Simulation summary

Pca2_1 Hf₀.₅Zr₀.₅O₂:(Gd,Sc) with 3.12% Gd and 3.12% Sc on the cation sublattice and 1.56% charge-compensating V_O on the O sublattice (zero stress, one Hf₁₅Zr₁₅GdScO₆₃ special quasirandom structure (SQS)) was studied in r2SCAN+rVV10, where its effective coordination number (ECN) of Gd equals 6.2, its mean bond distance of Gd to its bonded neighbours equals 2.291 Å, its effective coordination number (ECN) of Hf equals 6.7, its mean bond distance of Hf to its bonded neighbours equals 2.129 Å, its effective coordination number (ECN) of Zr equals 6.6 and its mean bond distance of Zr to its bonded neighbours equals 2.143 Å.
Within r2SCAN+rVV10, the P21/c monoclinic phase of HfO₂ with Gd dopants at 12.5% of cation sites and charge-neutralizing O vacancies at 3.12% of sites (epitaxially strained to the (111) plane of the polar phase at +2% biaxial strain, in its own lowest-energy orientation, single Hf₂₈Gd₄O₆₂ SQS) is found to have an effective coordination number (ECN) of Gd of 6.7, a mean bond distance of Gd to its bonded neighbours of 2.308 Å, an effective coordination number (ECN) of Hf of 6.5, a mean bond distance of Hf to its bonded neighbours of 2.118 Å, an effective coordination number (ECN) of O of 3.3 and a mean bond distance of O to its bonded neighbours of 2.129 Å.
Within r2SCAN+rVV10, HfO₂ (polar orthorhombic Pca2₁) doped with Gd on 6.25% of the cation sublattice and charge-balanced by vacancies on 1.56% of O sites ((001) film, in-plane biaxial strain -3%, a single quasi-random Hf₃₀Gd₂O₆₃ configuration) is found to have an effective coordination number (ECN) of Gd of 6.3, a mean bond distance of Gd to its bonded neighbours of 2.269 Å, an effective coordination number (ECN) of Hf of 6.7, a mean bond distance of Hf to its bonded neighbours of 2.106 Å, an effective coordination number (ECN) of O of 3.4 and a mean bond distance of O to its bonded neighbours of 2.109 Å.
Within r2SCAN+rVV10, Gd/Ce co-doped HfO₂ (6.25/3.12 cat.%, antipolar o-phase, Pbca) with 1.56% of its O sites vacant for charge balance (zero stress, one Hf₂₉Gd₂CeO₆₃ special quasirandom structure (SQS)) is found to have an effective coordination number (ECN) of Gd of 6.7, a mean bond distance of Gd to its bonded neighbours of 2.304 Å, an effective coordination number (ECN) of Hf of 6.7, a mean bond distance of Hf to its bonded neighbours of 2.131 Å, an effective coordination number (ECN) of Ce of 6.7 and a mean bond distance of Ce to its bonded neighbours of 2.279 Å.
Within r2SCAN+rVV10, antipolar orthorhombic (Pbca) ZrO2 with Gd on 6.25% of the cation sites and compensating vacancies on 1.56% of the O sites (clamped to the polar phase's (111) plane at +1% biaxial strain, in its own lowest orientation, one quasi-random Zr30Gd2O63 cell) is found to have an effective coordination number (ECN) of Gd of 6.5, a mean bond distance of Gd to its bonded neighbours of 2.307 Å, an effective coordination number (ECN) of Zr of 6.7, a mean bond distance of Zr to its bonded neighbours of 2.154 Å, an effective coordination number (ECN) of O of 3.4 and a mean bond distance of O to its bonded neighbours of 2.158 Å.
Within r2SCAN+rVV10, tetragonal P42/nmc HfO₂ with Gd and Ta substituting 6.25% and 6.25% of the cations, respectively (zero stress, one Hf₂₈Gd₂Ta₂O₆₄ special quasirandom structure (SQS)) (remark: the tetragonal cell is distorted, and is tetragonal only on average) is found to have an effective coordination number (ECN) of Gd of 7.7, a mean bond distance of Gd to its bonded neighbours of 2.337 Å, an effective coordination number (ECN) of Hf of 6.6, a mean bond distance of Hf to its bonded neighbours of 2.134 Å, an effective coordination number (ECN) of Ta of 5.4 and a mean bond distance of Ta to its bonded neighbours of 1.975 Å.
tetragonal P42/nmc HfO₂ with Gd and Ta substituting 3.12% and 3.12% of the cations, respectively (zero stress, one Hf₃₀GdTaO₆₄ special quasirandom structure (SQS)) was studied in r2SCAN+rVV10 (remark: the atoms moved further after the cell was relaxed, which leaves some stress), where its effective coordination number (ECN) of Gd equals 7.7, its mean bond distance of Gd to its bonded neighbours equals 2.325 Å, its effective coordination number (ECN) of Hf equals 6.5, its mean bond distance of Hf to its bonded neighbours equals 2.130 Å, its effective coordination number (ECN) of Ta equals 5.4 and its mean bond distance of Ta to its bonded neighbours equals 1.986 Å.
Within r2SCAN+rVV10, Pca2_1 Hf₀.₅Zr₀.₅O₂:(La,Gd) with 3.12% La and 3.12% Gd on the cation sublattice and 1.56% charge-compensating V_O on the O sublattice (zero stress, one Hf₁₅Zr₁₅LaGdO₆₃ special quasirandom structure (SQS)) is found to have an effective coordination number (ECN) of Gd of 6.8, a mean bond distance of Gd to its bonded neighbours of 2.296 Å, an effective coordination number (ECN) of O of 3.4 and a mean bond distance of O to its bonded neighbours of 2.142 Å.
HfO₂ + 6.25 at.% Gd + 6.25 at.% Nb (cation basis), orthorhombic Pbca, antipolar (zero stress, one Hf₂₈Gd₂Nb₂O₆₄ special quasirandom structure (SQS)) was studied in r2SCAN+rVV10, where its effective coordination number (ECN) of Gd equals 6.8, its mean bond distance of Gd to its bonded neighbours equals 2.288 Å, its effective coordination number (ECN) of Hf equals 6.8, its mean bond distance of Hf to its bonded neighbours equals 2.134 Å, its effective coordination number (ECN) of Nb equals 6.7 and its mean bond distance of Nb to its bonded neighbours equals 2.053 Å.
t-phase HfO₂ (P42/nmc) with 6.25% Gd (cation-site basis) and 1.56% compensating O vacancies (O-site basis) (zero stress, one Hf₃₀Gd₂O₆₃ special quasirandom structure (SQS)) was studied in r2SCAN+rVV10, where its effective coordination number (ECN) of Gd equals 7.8, its mean bond distance of Gd to its bonded neighbours equals 2.342 Å, its effective coordination number (ECN) of Hf equals 6.7, its mean bond distance of Hf to its bonded neighbours equals 2.141 Å, its effective coordination number (ECN) of O equals 3.4 and its mean bond distance of O to its bonded neighbours equals 2.151 Å.